Calculated properties

crystal	symmetry	functional	remark	bulk elastic modulus [GPa]
Ba3Sr5Ca2Zn2	Imm2	PET-OMat-S (machine-learned potential)	-	13
AlAgPdHf	F4̄3m, cubic	PET-OMAD-S (machine-learned potential)	-	141
CoNi5	P-6m2	MEAM (force field)	-	197
Ti₄Mg₃CaO₁₂	Pm, monoclinic	rigid-ion Morse (force field)	-	182
Cd₃Zn₂MgSeSTe₄	Cm, monoclinic	MACE-MPA-0 (machine-learned potential)	-	41
Mo₄Ti₃ZrGe₄	Pm, monoclinic	PET-OMat-S (machine-learned potential)	-	168
Ti₂HfMg₃N₆	C2/m, monoclinic	DFT (r2SCAN)	-	212
AlCo₂Sc	Pm3̄m, cubic	DFT (r2SCAN)	doubtful: the cells may be in different spin or electronic states, so their differences needn't come from the stated change	157